Computed values

PBEsol run on HgAg2GeO2Te2 (space group C2) finished: crystal density = 7.652 g cm⁻³, average nearest-neighbour interatomic distance = 2.181 Å, unit-cell edge length a = 12.85 Å, cell parameter along the b axis = 5.688 Å, cell length c = 4.768 Å, ∠(a, c) of the conventional cell = 104.9 deg
r2SCAN run on ordered Sr0.5Ca0.5Co2N2 (space group I422) finished: crystal density = 4.847 g cm⁻³, average nearest-neighbour interatomic distance = 1.977 Å, unit-cell edge length a = 5.986 Å, cell length c = 8.021 Å, mean interatomic distance between strontium and its 16 nearest neighbouring atoms = 3.042 Å, mean interatomic distance between calcium and its 16 nearest neighbouring atoms = 3.042 Å
HSE06 run on RbAlSe2 (space group Ama2) finished: crystal density = 3.068 g cm⁻³, average nearest-neighbour interatomic distance = 2.665 Å, unit-cell edge length a = 6.093 Å, cell parameter along the b axis = 12.91 Å, cell length c = 7.442 Å, mean interatomic distance between selenium and its 2 nearest neighbouring atoms = 2.388 Å
r2SCAN run on Al3Ga2InScN7 (space group Cm) finished: crystal density = 4.762 g cm⁻³, average nearest-neighbour interatomic distance = 1.932 Å, unit-cell edge length a = 10.66 Å, cell parameter along the b axis = 3.218 Å, cell length c = 9.768 Å, ∠(a, c) of the conventional cell = 95.54 deg
r2SCAN run on In3PdRh2Zr3 (space group P-62m) finished: crystal density = 9.018 g cm⁻³, average nearest-neighbour interatomic distance = 2.771 Å, unit-cell edge length a = 7.580 Å, cell length c = 3.443 Å, mean interatomic distance between indium and its 4 nearest neighbouring atoms = 2.736 Å
HSE06+D3 run on Bi6Se4S2Te3 (space group Cm) finished: crystal density = 7.414 g cm⁻³, average nearest-neighbour interatomic distance = 2.915 Å, unit-cell edge length a = 7.237 Å, cell parameter along the b axis = 12.54 Å, cell length c = 10.24 Å, ∠(a, c) of the conventional cell = 103.6 deg
r2SCAN run on AgBiBaSSe2 (space group Cmcm) finished: crystal density = 6.617 g cm⁻³, average nearest-neighbour interatomic distance = 2.766 Å, unit-cell edge length a = 4.318 Å, cell parameter along the b axis = 13.99 Å, cell length c = 10.71 Å, mean interatomic distance between silver and its 4 nearest neighbouring atoms = 2.635 Å
r2SCAN run on Fe2NbZrP2 (space group Pmn21) finished: crystal density = 7.517 g cm⁻³, average nearest-neighbour interatomic distance = 2.370 Å, unit-cell edge length a = 3.654 Å, cell parameter along the b axis = 6.218 Å, cell length c = 6.958 Å, mean interatomic distance between zirconium and its 16 nearest neighbouring atoms = 2.891 Å
r2SCAN run on Ca2Ag2Al5Ga (space group Amm2) finished: crystal density = 4.117 g cm⁻³, average nearest-neighbour interatomic distance = 2.727 Å, unit-cell edge length a = 5.858 Å, cell parameter along the b axis = 5.857 Å, cell length c = 11.77 Å, mean interatomic distance between gallium and its 5 nearest neighbouring atoms = 2.627 Å
r2SCAN run on Cu2BaP4 (space group Fddd) finished: crystal density = 4.383 g cm⁻³, average nearest-neighbour interatomic distance = 2.358 Å, unit-cell edge length a = 6.283 Å, cell parameter along the b axis = 8.504 Å, cell length c = 22.03 Å, mean interatomic distance between copper and its 2 nearest neighbouring atoms = 2.225 Å
r2SCAN run on Pd6Y2Si (space group R-3m) finished: crystal density = 8.899 g cm⁻³, average nearest-neighbour interatomic distance = 2.495 Å, unit-cell edge length a = 5.690 Å, cell length c = 16.86 Å, average distance between each Pd atom and its closest neighbour = 2.374 Å
PBEsol run on Al8PtCuGd2Ge4 (space group C2/m) finished: crystal density = 5.902 g cm⁻³, average nearest-neighbour interatomic distance = 2.559 Å, unit-cell edge length a = 20.67 Å, cell parameter along the b axis = 4.136 Å, cell length c = 7.156 Å, ∠(a, c) of the conventional cell = 96.68 deg